DFT results

Q: What does r²SCAN give for Ti2SbN [P63/mmc]?
A: The volume per atom is 14.5 A^3/atom.

Task: estimate the HSE06 result for NaBeP [P6_3/mmc, No. 194].
Answer: volume per atom 17.1 A^3/atom

Q: What does PBE give for LiVMoO6 [Immm]?
A: The volume per atom is 29.4 A^3/atom.

Q: What does r²SCAN give for VRhPt [Cmmm, No. 65]?
A: The volume per atom is 14.1 A^3/atom.